Computed values

One impact of a neutral 25 eV H atom on clean m-HfO$_{2}$($\bar{1}$11) (incident along the normal, aimed at a point 0.1 Å from the highest Hf atom, on a line that passes 1.69 Å from O at the top and 0.10 Å from Hf 0.9 Å below the top, slab at 0 K, depths below the host's highest atom, negative above it) was studied in r2SCAN molecular dynamics (remark: one trajectory, not a mean), where its projectile depth at 5.7 fs equals -0.20 Å, its projectile depth at 6.6 fs equals -0.81 Å, its projectile depth at 7.6 fs equals -1.40 Å, its projectile depth at 8.5 fs equals -2.00 Å and its projectile depth at 9.4 fs equals -2.60 Å. The removal of one surface atom as NH3(g) on β-Si$_{3}$N$_{4}$ (10$\bar{1}$0) facet taken from the bare state to a loading of 4.5 adsorbed HF per nm² (surface unit cell of 1.32 nm²) was studied in r2SCAN+rVV10 (remark: not checked against measurements; a rebuilt layer, which a real surface needn't reach; an upper bound), where its ΔE$_{rem}$ (minimum over sites found, any ligands supplied by the surface) equals 6.95 eV. an adlayer of dmbd on Ru(0001) (1.59 nm² cell, dmbd: 2,3-dimethylbutadiene) was studied in optB88-vdW//rev-vdW-DF2 (remark: not checked against measurements; a forced packing, past saturation; lies above a mixture of thinner and denser layers in rev-vdW-DF2), where its average chemisorption or physisorption energy per adsorbate at 3.1 per nm², negative if bound equals -1.46 eV. Within r2SCAN+rVV10, the removal of one surface atom as CuF2(g) on initially bare Cu(110), after adsorbing 11.2 F per nm² (0.72 nm² cell) (remark: not checked against measurements; a rebuilt layer, which a real surface needn't reach; an upper bound) is found to have a ΔE$_{rem}$ (minimum over sites found, any ligands supplied by the surface) of 3.39 eV.